First-principles data

GW (G0W0 from PBE) run on zinc blende gallium nitride, under uniaxial strain of +1.5% in the [001] direction finished: calculated band gap = 2.34 eV [measured: unstrained GaN (zincblende, F-43m): band gap = 3.28 eV]
PBE run on intermetallic NbMo [Cmmm], under biaxial strain of +3% in the (100) plane finished: calculated band gap = 0.00 eV
PBE+D3(BJ) run on tantalum niobium tungsten sulfide (TaNbW2S8) [Pmm2], under biaxial strain of +1.5% in the (010) plane finished: calculated band gap = 0.00 eV
HSEsol run on yttrium scandium indium nitride (YSc2In2N5) [Immm], under biaxial strain of +1.6% in the (001) plane finished: calculated band gap = 1.86 eV
HSE06@PBE run on Bi3GeS7Sb [P3m1], under biaxial strain of -1% in the (0001) plane finished: calculated band gap = 0.99 eV
HSE06 run on As2MnO6 [P-31m] finished: calculated band gap = 2.70 eV
revPBE run on niobium titanium oxide (NbTi3O8) [C2/m] finished: calculated band gap = 0.00 eV
HSE06 run on ordered TlCl0.5I0.5 [Amm2] finished: calculated band gap = 2.21 eV